formula	space group	method	remark	result
LaY2Au2Zn2Si4	Immm	r²SCAN	-	electric field gradient (EFG) Vzz at zinc nuclei 2.55 ×10²¹ V/m²; asymmetry parameter of the electric field gradient at Zn 0.93; Zn quadrupolar coupling constant CQ (absolute value) 7.52 MHz; frequency of the uppermost Zn NQR line 2.01 MHz
C13H9Fe2NO6S	P-1	r²SCAN+rVV10	-	n(N 2p) per atom summed over filled states 3.6; occupied N 2p band center relative to the valence band maximum -5.59 eV; n(H 1s) per atom summed over filled states 0.7; occupied H 1s band center relative to the valence band maximum -6.15 eV; n(Fe 3d) per atom summed over filled states 6.8; occupied Fe 3d band center relative to the valence band maximum -1.86 eV
Pd5Cu7	C2/m	r²SCAN	-	spectral reflectance R(λ) at 450 nm 56 %; spectral reflectance R(λ) at 550 nm 61 %; spectral reflectance R(λ) at 633 nm 65 %; spectral reflectance R(λ) at 650 nm 65 %
NiSnSe4	C2/m	r²SCAN+rVV10	-	spectral reflectance R(λ) at 450 nm 34 %; spectral reflectance R(λ) at 550 nm 42 %; spectral reflectance R(λ) at 633 nm 55 %; spectral reflectance R(λ) at 650 nm 55 %
low-temperature LiGaSi2O6 clinopyroxene	-	r²SCAN	-	mh* along c 3.4 m_0; effective mass of holes in the b direction 11 m_0; hole effective mass along a* 29 m_0
Zr4ZnGa	P4/mcc	r²SCAN	-	elastic modulus c11 160 GPa; elastic modulus c12 71.4 GPa; elastic modulus c13 97.9 GPa; elastic modulus c33 112 GPa; elastic modulus c44 46.3 GPa; elastic modulus c66 55.0 GPa
K4RaU3O12	R-3m	r²SCAN shifted to the HSE06 gap with spin–orbit coupling	-	real part of the refractive index at 589 nm with the electric field perpendicular to c 1.96; refractive index at 589 nm for light polarized along c 1.94
Cu2CdTe3O8Cl2	P2/c	r²SCAN+rVV10 shifted to the HSE06 gap	-	refractive index nb at 589 nm 1.96; refractive index n for 589 nm light polarised at 12° to the c axis 2.02; index of refraction at 589 nm along a principal axis tilted 23° from a 2.10
La2Rh2In	P4/mbm	r²SCAN	-	electric field gradient (EFG) Vzz at indium nuclei 6.32 ×10²¹ V/m²; asymmetry parameter of the electric field gradient at In 0.00; In quadrupolar coupling constant CQ (absolute value) 118 MHz; frequency of the uppermost In NQR line 19.7 MHz
YAu11Ga	C2/m	r²SCAN	-	color coordinate L* 83; CIELAB a* (+ red, − green) 2; yellowness (b*) 12; CIELAB chroma C* 12
MnCu4Au	Cmmm	r²SCAN	-	n(Mn 3d) per atom summed over filled states 5.5; EF-referenced center of mass of the occupied Mn 3d partial DOS -3.35 eV; n(Cu 3d) per atom summed over filled states 9.8; EF-referenced center of mass of the occupied Cu 3d partial DOS -2.93 eV; n(Au 5d) per atom summed over filled states 9.7; EF-referenced center of mass of the occupied Au 5d partial DOS -5.47 eV
La3RhSn5	P-62m	r²SCAN	-	n(La 5d) per atom summed over filled states 2.2; EF-referenced center of mass of the occupied La 5d partial DOS -2.35 eV; n(La 4f) per atom summed over filled states 0.2; EF-referenced center of mass of the occupied La 4f partial DOS -1.65 eV; n(Rh 4d) per atom summed over filled states 8.4; EF-referenced center of mass of the occupied Rh 4d partial DOS -2.48 eV
K3CeCd2O6	C2/m	HSE	-	largest unsigned sphere-projected magnetic moment among oxygen sites 0.24 μB
C20H18	C2	r²SCAN+rVV10 shifted to the HSE06 gap	-	refractive index nb at 589 nm 1.79; refractive index n for 589 nm light polarised at 11° to the c axis 1.81; index of refraction at 589 nm along a principal axis tilted 32° from a 2.13
C13H18N2O5	P21	r²SCAN+rVV10	-	n(N 2p) per atom summed over filled states 3.3; occupied N 2p band center relative to the valence band maximum -4.01 eV
TaNi7	P-6m2	r²SCAN	metallic, and in good metals electrons carry most of the heat	K/μ 2.71; longitudinal speed of sound 5.59 km s⁻¹; transverse speed of sound 2.78 km s⁻¹; average sound velocity 3.12 km s⁻¹; characteristic Debye temperature Θ 415 K; minimum lattice thermal conductivity 1.2 W/m·K
PdAg14Au	Amm2	r²SCAN	-	mean Bader charge on palladium atoms -0.19 e; mean Bader charge on silver atoms 0.04 e; mean Bader charge on gold atoms -0.33 e
Y2MgIr3Ga4	P-4m2	r²SCAN	-	spectral reflectance R(λ) at 450 nm 54 %; spectral reflectance R(λ) at 550 nm 53 %; spectral reflectance R(λ) at 633 nm 57 %; spectral reflectance R(λ) at 650 nm 59 %
RbMnPuSe3	P21/m	r²SCAN+rVV10	-	mean Rb Bader volume 28.4 Å³; mean Mn Bader volume 14.2 Å³; mean Pu Bader volume 21.5 Å³; mean Se Bader volume 37.7 Å³
C9H11N3O3S2	P-1	r²SCAN+rVV10	-	heat of formation -0.20 eV/atom
Fr6NiSi2O8	P-1	r²SCAN+U	-	mean Bader charge on francium atoms 0.85 e; mean Bader charge on nickel atoms 0.95 e; mean Bader charge on silicon atoms 3.27 e; mean Bader charge on oxygen atoms -1.58 e
Mn(N2H4)(SO4)	Pccn	r²SCAN	-	K/μ 1.61; longitudinal speed of sound 5.09 km s⁻¹; transverse speed of sound 2.97 km s⁻¹; average sound velocity 3.29 km s⁻¹; characteristic Debye temperature Θ 463 K; minimum lattice thermal conductivity 1.4 W/m·K
Na5UO6	C2/m	HSE	-	calculated energy band gap 0.85 eV
Ca6YSe8	Fm-3m	r²SCAN+rVV10	-	spectral reflectance R(λ) at 450 nm 17 %; spectral reflectance R(λ) at 550 nm 14 %; spectral reflectance R(λ) at 633 nm 11 %; spectral reflectance R(λ) at 650 nm 11 %